Compound; Space group; System; Method; Remark; Result
orthorhombic Al₃RhGa₂; #71; -; PBEsol; -; frequency of the lowest Γ-point optical mode (negative values denote imaginary frequencies) 53.15 cm^-1
tetragonal ordered Hf₀.₅Zr₀.₅In₀.₅Al₀.₅; #99; constrained to the HfTiInAl lattice; LDA; -; "DOS within ~0.2 eV of EF 0.693 states/eV per atom; mean Fermi speed 4.141 10⁵ m/s"
orthorhombic ordered BaZn₂CdAl₀.₅Ga₀.₅; #38; -; AM05; doubtful: it includes the strain energy of another functional's geometry; heat of formation -0.2 eV per atom
D019 Fe₃Sn; -; +5.4% shear deformation between [11-20] and [0001]; HSE06; -; calculated bandgap energy 0.0 eV